First-principles data

Q: What does HSE06-D3(BJ)//r²SCAN+rVV10 give for the etch step (*O)2SiF2 + HF(g) + HF(g) → (*O)SiF3 + *OH + HF(g) (HF breaking the Si-O back bond, with a second HF as the proton's relay; once the site has reacted with 1 HF) on α-cristobalite SiO2(101) surface with a coverage of 4.9 F/nm² (1.63 nm² surface cell)?
A: The calculated HOMO–LUMO gap of the thin slab before the step, including surface states is 8.18 eV, the vacuum-aligned HOMO level of the starting slab is -10.2 eV, the vacuum-referenced lowest unoccupied eigenvalue of the slab prior to the step is -2.02 eV, the calculated thin-slab energy gap at the reaction saddle point, taking surface states into account is 8.01 eV, the calculated Eg (thin slab with surface states, after the step, any gaseous product desorbed) is 8.07 eV and the highest occupied orbital energy ε_HOMO of the slab relative to E_vac (post-step, any volatile product removed) is -10.07 eV.

Task: estimate the PBEsol ΔSCF on HSE06 geometries result for a Si atom (bonded to 4 O at 1.63 to 1.65 Å; 0.2 Å into the amorphous Hf0.5Zr0.5O2 from the interface) in a stack of a-Hf0.5Zr0.5O2/a-SiO2 stack (remark: atoms' shifts narrowly missed their lab check; one small model of the interface; the frozen core made Si's shifts 12% too large in test molecules; includes this model's interface dipole).
Answer: Si 2p BE shift (reference: mean peak position inside the amorphous SiO2 film) -0.31 eV, initial-state contribution to the Si 2p core-level shift relative to the mean line inside the amorphous SiO2 0.15 eV and final-state contribution to the Si 2p core-level shift relative to the mean line inside the amorphous SiO2 -0.46 eV